Calculated properties

| Crystal | Symmetry | System | measured | Theory | Theoretical smallest direct gap [eV] |
|---|---|---|---|---|---|
| Mg4SeTe3 | P3m1, trigonal | (0001) in-plane biaxial strain of -1% | - | HSE06@PBE | 2.679 |
| fluorite calcium fluoride | - | (001) in-plane biaxial strain of +1% | unstrained CaF2 (fluorite, Fm-3m): smallest direct gap 11.7 eV (single crystal, Γ15-Γ1 interband transition, above exciton peak, reflection spectra) | DFT (r2SCAN) | 7.849 |